Computed values

gas-phase reaction Al(CH3CH(CH2)CH3)2(hfac) → AlH(CH3CH(CH2)CH3)(hfac) + CH3C(CH2)CH3, hfac: hexafluoroacetylacetonate; ωB97M-V//PBE0-D3(BJ) (remark: this method missed its lab check on main-group barriers); one-step enthalpy of activation, 298 K: 187.6 kJ mol⁻¹
Ti substituting for Si at the coincidence interface of C54 TiSi2(001) with Ta-terminated WC-type TaN(0001), substituting on the most open Si site, one antisite atom per 1.38 nm², matched at 7:19 surface cells, rotated by 4.2°, TaN strained by -1.2% and -1.8%, with a the shortest axis and c the longest; r²SCAN (remark: not checked against measurements; an idealized interface, with no sites tried inside the TaN; the host has moments that may be an artifact); E_seg vs. substitutional solute in bulk TiSi2 (E_seg < 0: segregation favored): -0.73 eV
C in place of one Si atom 2.5 Å below the Si-terminated tetragonal WSi2(112) surface; rev-vdW-DF2 (remark: this method missed its lab check on pure metals); C-on-Si formation energy E_form (chemical potentials: gas-phase CH4 − 2 H2 for C, elemental solid for Si): 3.32 eV; solute segregation energy (zero at the corresponding site 4.4 Å deep, negative where this site is more stable): -1.10 eV
reaction of [BF3(OH)]⁻ with HF in water to give [BF4]⁻ and H2O; r2SCAN-D4/SMD//B3LYP-D4 with 12 explicit outer waters (remark: not checked against measurements, and ωB97M-V/SMD's mean absolute error on binding constants is 1.8 log units); decadic logarithm of Keq at 25 °C: 1.8
atomic Cl adsorbed on TiN(111), with a full layer of F in the places of the next N, coverage of 1.08 nm⁻²; r2SCAN+rVV10 (remark: an idealized termination; a bond of the surface opens); net Bader charge of the adsorbate: -0.69 e; work function shift upon adsorption: 0.46 eV; size of the Hirshfeld-partitioned spin moment on the adsorbed species: 0.00 μB
amorphous In-Zn oxide (In:Zn = 2:1), O atom (bonded to 2 In and 1 Zn at 1.89 to 2.09 Å), defect-free, quenched sample 2; r2SCAN with semicore states (remark: such values missed their lab check; a learned potential made the glass); ¹⁷O C_Q: 5.17 MHz
the gas-phase dissociation TiCp(NH2)⁻ → Ti(NH2)⁻ + Cp; ωB97M-V//ωB97X-D3(BJ) (remark: not checked against measurements; a ground state's spin is unsure; spin-contaminated; more diffuse functions might bind the anion more; the ion is at best metastable); energy of dissociation at 0 K: 3.66 eV
elemental ruthenium (P63/mmc, hexagonal), (10-15) face, outer planes as cut: Ru/Ru/Ru/Ru at depths of 0.0/0.7/0.8/1.5 Å; r2SCAN+rVV10//rev-vdW-DF2 (remark: not checked against measurements); surface energy σ: 3.63 J/m²
Bi-substituted W(110) with 25% Bi in the first atomic layer; r2SCAN+rVV10 (remark: the added element's arrangement is assumed); WF: 4.30 eV
amorphous In-Ga oxide (In:Ga = 2:1), O atom (bonded to 3 In; 3.63 Å from the defect) at interstitial H (charge +1; as a hydroxyl; nearest metals Ga at 2.5 Å, Ga at 2.6 Å, In at 2.7 Å, In at 2.8 Å and In at 2.9 Å); HSE06 on r2SCAN geometries (remark: such values missed their lab check; a learned potential made the glass); ¹⁷O C_Q: 4.64 MHz
product complex for the gas-phase abstraction reaction NbBr5 + SiH3 → NbBr4 + SiH3Br, total electron spin 1/2; ωB97M-V//ωB97X-D3(BJ) (remark: not checked against measurements); enthalpy change from the free reactants at 298 K: -224.1 kJ mol⁻¹
a Si dangling bond (backed by three C) near the interface of nitrided SiO2 on the polar faces of 4H-SiC, 0.7 Å into the 4H-SiC from interface 1, the Si face, (0001), of 4H-SiC against nitrided SiO2, total charge 0, reaction: Si• + HF → Si-F + H; r²SCAN (remark: one path at one site in one model; the products have a lower arrangement; not checked against measurements); energy of the transition state relative to the final state: 1.05 eV